At the PBE0-D3(BJ) on r2SCAN+rVV10 geometries level, the reaction Si-CH3 + H2 → Si-H + CH4 of one molecule with one Si-CH3 bond in hydrogenated amorphous SiCN with 39 atomic percent hydrogen (simulated as Si₃₆N₂₂C₂₈H₅₄) (at one representative 1.87 Å Si–C bond, attacked Si coordinated by 1 H and 3 C, leaving C by 3 H and 1 Si at 105°, 113° and 114° to that bond) (remark: the glass is a bond-switching model) shows a theoretical E_g(Γ) before the molecule arrives of 5.46 eV, a theoretical Γ-point band gap of the supercell in the pre-reaction complex of 5.49 eV, a theoretical E_g(Γ) at the transition state of 5.45 eV and a theoretical cell bandgap at the Γ point after the reaction of 5.46 eV. At the PBE0-D3(BJ) on r2SCAN+rVV10 geometries level, the reaction Hf-N + NH3 → Hf-NH2 + H-N of one molecule with one Hf-N bond in glassy Hf₂Si₂O₅N₂ (at one Hf–N bond taken as typical, 2 Å long and at 100° and 139° to the leaving atom's other bonds, attacked Hf coordinated to 5 O and 1 N, leaving N to 2 Si and 1 Hf) (remark: a learned potential made the glass; the attacked bond doesn't fully break) shows a theoretical cell bandgap at the Γ point after the reaction of 5.24 eV.